Computed values

Crystal	Case	Method	Remark	Result
MoCl₄* + H* -> MoCl₃* + HCl* step on the Si-terminated tetragonal MoSi₂(112) slab	-	RPBE//rev-vdW-DF2	this method puts whole depositions too far uphill	reaction energy for separately adsorbed reactants and products -0.55 eV
dissociation of IrCl(CO)2* into IrCl(CO)* and CO* on the Ir(111) surface precovered with CO at 3.9 nm⁻²	1.03 nm² surface supercell	optB88-vdW//rev-vdW-DF2	this method puts whole depositions too far uphill	reaction energy for separately adsorbed reactants and products -0.09 eV
surface reaction NH₃* + O* ⟶ NH₂* + OH* on the Mo(111) slab	-	rev-vdW-DF2	not checked against measurements	reaction energy for separately adsorbed reactants and products -0.07 eV
clean NiAl(110) surface	reaction Hf(NMe2)4 → C8H23HfN4* + H* (by C-H scission; Hf(NMe2)4 = tetrakis(dimethylamido)hafnium) at a full inhibitor layer of aniline (bound by aniline → C6H6N* + ½ H2; 4.3 per nm²), less one molecule per cell,, 0.92 nm² surface unit cell	r2SCAN+rVV10	not checked against measurements; a product has no bond to the surface, and might desorb	reaction energy before product desorption, relative to the separated reactants 0.00 eV
clean (001) surface of C54-TiSi₂	reaction RuCpEt(CO)2 → C9H9O2Ru* + H* (by C-H scission; RuCpEt(CO)2 = dicarbonyl(cyclopentadienyl)(ethyl)ruthenium), 1.57 nm² surface unit cell	RPBE//r2SCAN+rVV10	not checked against measurements; the product is barely a minimum; the slab has a lower form	reaction energy before product desorption, relative to the separated reactants 0.60 eV
surface reaction CH₃C(CH₃)N* + O* ⟶ CH₃C(CH₂)N* + OH* on the W(110) slab	-	r2SCAN+rVV10//rev-vdW-DF2	not checked against measurements	reaction energy for separately adsorbed reactants and products 0.51 eV
surface reaction CH₃C(CH)C(CH₂)CH₃* + O* ⟶ CH₃C(C)C(CH₂)CH₃* + OH* on the Ru(0001) slab	-	RPBE//rev-vdW-DF2	not checked against measurements	reaction energy for separately adsorbed reactants and products 0.34 eV
chlorine-transfer step Cp2ScCl* + Al(C₂H₅)₂* → Cp2Sc* + Al(C₂H₅)₂Cl* on Al₃Sc(111) with Al/Sc termination	-	optB88-vdW//rev-vdW-DF2	this method puts whole depositions too far uphill	reaction energy for separately adsorbed reactants and products 0.13 eV
clean Si(001)-2×1	reaction Pb (adatom) + Si (top layer) → Pb (top layer) + Si (adatom) (an adatom's exchange into the top layer), 2.36 nm² cell	HSE06-D3(BJ)//r2SCAN+rVV10	not checked against measurements	reaction energy 0.36 eV
(110) surface of niobium carrying 4.9 Cl per nm² on the terrace	etch step *NbCl3 + *Cl → NbCl4(g) (the Nb is an adatom, and takes Cl from the terrace), surface unit cell of 1.23 nm²	r2SCAN+rVV10	not checked against measurements	energy change of the surface reaction up to the adsorbed products, without desorption 0.38 eV; reaction energy with the product kept adsorbed in its lowest-energy geometry found -0.03 eV
elementary step SiF₂CH₃* → SiFCH₃* + F* on the Ru/Si-terminated (110) surface of RuSi in the CsCl structure type	-	RPBE//rev-vdW-DF2	not checked against measurements	reaction energy for separately adsorbed reactants and products 0.55 eV
OH- and NH-terminated β-Si₃N₄(0001) (6.0 OH/nm², 6.0 NH/nm²)	reaction N-H* + MoOF4 → N-MoOF3* + HF, 1.50 nm² surface unit cell	HSE06-D3(BJ)//r2SCAN+rVV10	not checked against measurements; other bonds change too; the slab has a lower form	ΔE_r for non-interacting reactants going to non-interacting products 0.04 eV
clean TiN(100) surface	reaction MoO2Cl2 → MoO2Cl* + Cl* at a full inhibitor layer of pivalic acid (bound by tBuCOOH → C5H9O2* + ½ H2; 3.9 per nm²), 1.78 nm² surface unit cell	optB88-vdW//r2SCAN+rVV10	not checked against measurements; a product has no bond to the surface, and might desorb; the reference layer relaxed to a lower form	reaction energy before product desorption, relative to the separated reactants 0.70 eV
amorphous Al2O3 with 7.2 OH per nm²	reaction Mo(C6H6)2 → Mo(C6H6)* + C6H6 at a full inhibitor layer of acetic acid (bound by AcOH + OH* → C2H3O2* + H2O; 5.4 per nm²), 1.11 nm² cell	optB88-vdW//r2SCAN+rVV10	not checked against measurements; a structure isn't fully relaxed; one patch of a glass that a learned potential made; the reference layer relaxed to a lower form; the separated products may be too high; the slab has a lower form	ΔE_r for non-interacting reactants going to non-interacting products 2.98 eV
the reaction SiH3N(CH3)2* → SiH2N(CH3)2* + H* on Ni-terminated δ-Ni2Si(100) (axes b < a < c)	-	rev-vdW-DF2	not checked against measurements	reaction energy for separately adsorbed reactants and products -0.45 eV
CH₃CHC* -> CH₂CHC* + H* on IrSi(011) with Si termination, in the b < a < c setting	-	r2SCAN+rVV10//rev-vdW-DF2	not checked against measurements	reaction energy for separately adsorbed reactants and products -0.14 eV